crystal & space group & case & functional & result \\
\hline
Al5Co2Ta & I4/mmm & neutral Va_Co, cobalt chemical potential at its upper limit & r2SCAN meta-GGA & ΔEf 1.2 eV \\
Cu5PdLa2 & P2_1/m & elements: metals & r2SCAN meta-GGA & formation energy of the most stable exchange antisite pair 0.00 eV \\